Computed values

## LiAlSi (space group F-43m)
time-dependent r2SCAN results
main EELS peak energy (TDDFT): 14.9 eV

## Al3BS6 (space group P63)
time-dependent r2SCAN results
main EELS peak energy (TDDFT): 18.8 eV

## Cr2RuB12 (space group Pnnm)
time-dependent r2SCAN results
main EELS peak energy (TDDFT): 26.4 eV

## IrOsRe₂ (space group P6̄m2)
time-dependent r2SCAN results
main EELS peak energy (TDDFT): 30.2 eV

## c-boron phosphide
time-dependent r2SCAN results
main EELS peak energy (TDDFT): 22.4 eV

## MgYLuS₄ (space group Imma)
time-dependent r2SCAN results
main EELS peak energy (TDDFT): 18.2 eV

## Mg₂Sr Laves phase
time-dependent r2SCAN results
main EELS peak energy (TDDFT): 9.9 eV

## Tc2Os3C (space group P63/mmc)
time-dependent r2SCAN results
main EELS peak energy (TDDFT): 30.4 eV

## RuReB₄ (space group P6̄m2)
time-dependent LDA results
main EELS peak energy (TDDFT): 27.8 eV

## Be₂Si₈C₉ (space group P3m1)
time-dependent r2SCAN results
main EELS peak energy (TDDFT): 22.5 eV

## V₄S₇ (space group P3̄)
time-dependent r2SCAN results
main EELS peak energy (TDDFT): 22.5 eV

## IrReW₆ (space group Pm3̄)
time-dependent r2SCAN results
main EELS peak energy (TDDFT): 26.5 eV

## BeS₂ (space group Pa3̄)
time-dependent r2SCAN results
main EELS peak energy (TDDFT): 22.4 eV

## Re8OsPt (space group P21/m)
time-dependent r2SCAN results
main EELS peak energy (TDDFT): 29.2 eV

## Th₄CHS (space group Imma)
time-dependent r2SCAN results
main EELS peak energy (TDDFT): 29.2 eV

## type-II clathrate silicon (space group Fd3̄m)
time-dependent r2SCAN results
main EELS peak energy (TDDFT): 15.3 eV